compound	space group	functional	remark	result	expt.
spinel zinc cobaltite	-	PBE0	-	frequency of the highest optical mode at Γ with LO–TO splitting 751 cm^-1	-
CaMn2O4 marokite	-	optB88-vdW	in its own antiferromagnetic order	net magnetization 0.00 μB/atom	-
stephanite (Ag5S4Sb)	-	BLYP	it relaxed far from the starting structure	formation energy from the elements -0.15 eV/atom	-
Ba3MgTa2O9	P-3m1	vdW-DF2	-	lattice constant a 5.916 Å; cell length c 7.267 Å	a = 5.774, c = 7.095 Å (hexagonal perovskite, ceramic, 298 K)